PBE0@PBE run on tetragonal AuBr (P4_2/ncm, #138), nanosheet, 3 layers finished: electron affinity = 2.92 eV
DFT (PBE) run on (001)-oriented monoclinic TiGeSi surface (C2/c, #15), 4.4 Å film finished: mean distance to the nearest neighbour = 2.532 Å, distance between the film's outermost nuclei = 2.453 Å, shortest distance between two atoms = 2.418 Å
DFT-LDA run on monoclinic ZnPS3 (C2/m, #12) finished: mean electron effective mass = 0.27 electron masses
rSCAN run on tetragonal AlLaCaO4 (I4mm, #107), neutral Ca vacancy, 35-atom cell, from the pure elements (remark: doubtful: it includes the strain energy of another functional's geometry) finished: formation energy = 9.18 eV
PBE+D3(BJ) run on orthorhombic Te6O11Br2 (Cmcm, #63), neutral O vacancy (site 1 of 4), 38-atom cell finished: mean outward shift of the defect site's first shell of neighbours = -0.145 Å, largest shift of a host atom = 0.155 Å
r2SCAN meta-GGA run on Al8Te4SeS3, neutral Se antisite on the Te site (site 1 of 2) in a sheet, 32-atom cell (remark: doubtful) finished: electron affinity = 3.76 eV
DFT (PBEsol) run on (11-20)-oriented trigonal CuLuNI surface (P3m1, #156), 5.6 Å film finished: mean distance to the nearest neighbour = 2.099 Å, distance between the film's outermost nuclei = 4.600 Å, shortest distance between two atoms = 1.808 Å
optB88-vdW run on SnGe (F-43m), (110) surface, 11.0 Å film, hydrogen-capped finished: electron affinity = 4.37 eV
HSE06 hybrid DFT run on tetragonal CoLi6Cl8 (I4/mmm, #139) finished: largest spin moment on one atom = 2.652 μB
MACE-MPA-0 (machine-learned potential) run on Al3As2Sb (P3m1) finished: shear modulus (Hill average) = 30.25 GPa, Young's modulus (Hill average) = 79.18 GPa, elastic constant C11 = 107.5 GPa, elastic constant C12 = 49.43 GPa, elastic constant C13 = 44.00 GPa, elastic constant C33 = 132.6 GPa
SevenNet-l3i5 (machine-learned potential) run on β-GaAlO3 (C2/m, #12) finished: volume = 10.2 Å³ per atom
DFT (PBE) run on hexagonal MoCrCN (P-6m2, #187) (remark: doubtful: it includes the strain energy of another functional's geometry) finished: formation energy = -0.35 eV per atom
r2SCAN meta-GGA run on η-MgZn2 (P63/mmc), (10-10) surface, 8.9 Å film finished: mean distance to the nearest neighbour = 2.686 Å, distance between the film's outermost nuclei = 7.763 Å, shortest distance between two atoms = 2.469 Å
DFT (PBEsol) run on tetragonal MnCoFe2 (P4/mmm, #123) finished: net magnetic moment = 1.84 μB per atom
DFT (PBE) run on Nb2S2SeTe (P3m1) (remark: doubtful) finished: density of states within about 0.4 eV of the Fermi level = 0.785 states/eV per atom
DFT (PBEsol) run on HfZr3Ge4Si4 (C222) finished: formation energy = -0.62 eV per atom
PBE+D3(BJ) run on monoclinic InSe, nanosheet, 3 layers finished: mean distance to the nearest neighbour = 2.687 Å, height between the outermost atoms = 12.23 Å, mean spacing of the layers = 4.483 Å
DFT-LDA run on monoclinic Ge4SSeTe2 (Pm, #6), nanosheet, 2 layers (remark: doubtful) finished: ionization potential = 4.59 eV
DFT-LDA run on monoclinic NbTaY2O8 (C2, #5) (remark: doubtful: it includes the strain energy of another functional's geometry) finished: formation energy = -3.59 eV per atom
DFT (PBE) run on monoclinic Mo2WS3Se3 (Cm, #8), nanosheet, 1 layer (remark: doubtful) finished: electron affinity = 3.79 eV
LAK run on (110)-oriented rock-salt MgO surface, 13.4 Å film finished: ionization potential = 4.92 eV [expt.: MgO (Fm-3m): ionisation energy 9.1 eV (UPS)]
DFT-LDA run on TaNbS3Se (P3m1), Bi substituting for Ta, 1 in 4 (remark: doubtful) finished: density of states within about 0.4 eV of the Fermi level = 0.532 states/eV per atom
r2SCAN meta-GGA run on orthorhombic Ta2SiGe (Pmm2, #25), neutral Ge vacancy, 32-atom cell finished: mean outward shift of the defect site's first shell of neighbours = -0.053 Å, largest shift of a host atom = 0.161 Å
DFT (PBEsol) run on rhombohedral SnMg2GeO6 (R3, #146), Ga incorporated on the Ge sublattice, 1 in 4 finished: lattice constant a = 5.140 Å, lattice constant c = 13.89 Å, mean distance from the doped site to its 6 nearest neighbours = 2.010 Å, change in volume per atom = 0.649 %